DFT results

the filling of voids (r2SCAN) predicts that CaTi3O7 in Pnma (element: Li) has an inserted Li per f.u. of 0.25. the filling of voids (a learned potential's choice of filling) predicts that CsFe(SO4)2 in #147 has an inserted Li per f.u. of 1. the filling of voids (a learned potential's choice of filling) gives Ni7O8 in Fm-3m (element: Li) an inserted Li per f.u. of 1. the filling of voids (a learned potential's choice of filling) predicts that La2MgNiO6 in #148 has an inserted Li per f.u. of 2.